Mg3ZnSeTe3 (space group Cm), -0.75% biaxial strain in the (100) plane | HSE | lattice constant a 14.77 Å | lattice constant b 4.389 Å | lattice constant c 7.607 Å | density 4.100 g/cm³ | mean distance to the nearest neighbour 2.635 Å | shortest distance from Se to its first shell of neighbours 2.516 Å
AlPdZrMg (space group F-43m, no. 216) | GGA-PBEsol | volume 17.5 Å³ per atom